compound & space group & system & theory & remark & depth of the G₀W₀ valence band maximum below the water oxidation level at pH 7 [eV] \\
\hline
Ga₄KNa₃Te₈ & P2₁ & (111̄)-oriented surface, against: water & band alignment in G0W0 (on r2SCAN's bands) & from the mean of two faces 1.2 eV apart; about 0.3 eV more on a face of like energy & 0.86 \\
Br₂Cs₂HfI₄ & C2/m & (111̄)-oriented surface, against: water & band alignment in G0W0 (on r2SCAN's bands) & about 0.4 eV more on a face of like energy & 1.85 \\